| crystal | symmetry | system | functional | remark | result | measured |
|---|---|---|---|---|---|---|
| Zr5C2N3 | C2/m | +1.5% uniaxial strain along [100], other dimensions held | DFT (PBE) | - | N(E) within ~0.2 eV of E_F 0.286 states/eV per atom | - |
| RuCoNiSi6 | I4mm | at 6 GPa | optB86b-vdW | - | N(E) within ~0.2 eV of E_F 0.348 states/eV per atom | - |
| MgAl2CGe | P3m1 | - | DFT (PBE) | - | N(E) within ~0.2 eV of E_F 0.206 states/eV per atom | - |
| Cr3GaO | Pm-3m | at 5 GPa | DFT (PBEsol) | - | N(E) within ~0.2 eV of E_F 0.932 states/eV per atom | - |
| rocksalt InTe | - | - | PBE+D3(BJ) | - | N(E) within ~0.2 eV of E_F 0.471 states/eV per atom; average Fermi velocity 9.833 10⁵ m/s | - |
| FeCoPtNi | Pmmm | +2% biaxial strain in the (001) plane | DFT-LDA | - | N(E) within ~0.2 eV of E_F 0.832 states/eV per atom; spin polarisation near the Fermi level -43.15 %; max. atomic spin moment m_s 2.811 Bohr magnetons | - |
| CoPd5Br2 | - | sheet | DFT (PBE) | - | N(E) within ~0.2 eV of E_F 1.123 states/eV per atom; spin polarisation near the Fermi level -48.78 %; max. atomic spin moment m_s 2.276 Bohr magnetons | - |
| IrTe2 | C2/m | +1% biaxial strain in the (001) plane | PW91 | - | N(E) within ~0.2 eV of E_F 0.243 states/eV per atom; strain-induced change in total energy 2.771 meV per atom; direction-averaged in-plane stress σ_ip (positive for tension) 1.724 GPa | - |
| Nb4P2O | P-6m2 | at 2 GPa | DFT (PBEsol) | - | N(E) within ~0.2 eV of E_F 0.469 states/eV per atom | - |
| SrZn5 | P6/mmm | on the lattice of LaZn5 | DFT (PBEsol) | - | N(E) within ~0.2 eV of E_F 0.358 states/eV per atom | - |
| La2IrAuSi2 | Imm2 | -3% uniaxial strain along [100] | optB88-vdW | - | N(E) within ~0.2 eV of E_F 0.692 states/eV per atom | - |
| Ta3Mo4 | C2/m | - | SCAN | - | N(E) within ~0.2 eV of E_F 0.464 states/eV per atom | - |
| Ta | Im-3m | - | DFT-LDA | - | N(E) within ~0.2 eV of E_F 1.290 states/eV per atom; average Fermi velocity 6.294 10⁵ m/s; direction-averaged Drude plasma frequency 9.421 eV; mean ρ_0 × λ over crystal directions 3.991 10⁻¹⁶ Ω m² | plasma energy = 6.2 eV |
| FeCo2Ni | P-6m2 | - | DFT (PBEsol) | - | N(E) within ~0.2 eV of E_F 1.166 states/eV per atom; average Fermi velocity 2.468 10⁵ m/s; spin polarisation near the Fermi level -52.01 %; max. atomic spin moment m_s 2.137 Bohr magnetons; direction-averaged Drude plasma frequency 5.452 eV; unscreened plasma energy in the basal plane 5.658 eV | - |
| B1 LuS | - | - | DFT (PBE) | - | N(E) within ~0.2 eV of E_F 0.424 states/eV per atom; average Fermi velocity 9.082 10⁵ m/s | - |
| Mo2Co | Fm-3m | at 3 GPa | DFT (PBE) | - | N(E) within ~0.2 eV of E_F 1.214 states/eV per atom; average Fermi velocity 3.484 10⁵ m/s | - |
| CoAuGeSi | Pmn21 | -1.2% biaxial strain in the (010) plane | DFT (PBEsol) | - | N(E) within ~0.2 eV of E_F 0.366 states/eV per atom; strain-induced change in total energy 2.584 meV per atom; direction-averaged in-plane stress σ_ip (positive for tension) -2.280 GPa | - |
| NiCu2 | I4/mmm | - | DFT (PBE) | doubtful | N(E) within ~0.2 eV of E_F 0.588 states/eV per atom | - |
| Os2N3F3 | C2 | - | DFT (PBE) | - | N(E) within ~0.2 eV of E_F 0.291 states/eV per atom | - |
| Ag2AlBC2 | P-6m2 | - | rev-vdW-DF2 | - | N(E) within ~0.2 eV of E_F 0.237 states/eV per atom | - |
| CaZn4Cu | Cmmm | +1.5% biaxial strain in the (001) plane, other dimensions held | PBE+D3(BJ) | - | N(E) within ~0.2 eV of E_F 0.433 states/eV per atom | - |
| TiTaSi4 | F222 | -1.6% uniaxial strain along [100] | DFT (PBE) | - | N(E) within ~0.2 eV of E_F 0.274 states/eV per atom; strain-induced change in total energy 4.224 meV per atom; uniaxial stress σ (positive in tension) -5.673 GPa | - |
| MgNiPBr | Pmm2 | - | DFT (PBE) | - | N(E) within ~0.2 eV of E_F 0.701 states/eV per atom; average Fermi velocity 3.236 10⁵ m/s | - |
| WC-type NbN | P-6m2 | - | revTPSS | - | N(E) within ~0.2 eV of E_F 0.107 states/eV per atom | - |